DFT results

HSE predicts that V_N-As_N in wurtzite GaN (P63mc) (energetically preferred configuration in each charge state) (remark: not checked against measurements) has a relaxation volume (charge -1, Fermi level at the valence band top) of 15.5 Å³, a relaxation volume (charge -1, Fermi level at the conduction band bottom) of 9.4 Å³, a slope of the formation energy with tensile biaxial strain in the (001) plane (charge -1, Fermi level at the valence band top) of -205 meV/%, a slope of the formation energy with tensile strain under uniaxial stress along [100] (charge -1, Fermi level at the valence band top, minimum over orientations) of -121 meV/% and a slope of the formation energy with tensile strain under uniaxial stress along [100] (charge -1, Fermi level at the valence band top, maximum over orientations) of 32 meV/%.